According to GGA-PBEsol, Ga3Al5N7Sb [P3m1] has a density of states within about 0.4 eV of the Fermi level of 0.085 states/eV per atom.
According to r2SCAN+rVV10+SOC, Al5TaTi6 [Cmmm, No. 65] has a density of states within about 0.4 eV of the Fermi level of 0.772 states/eV per atom.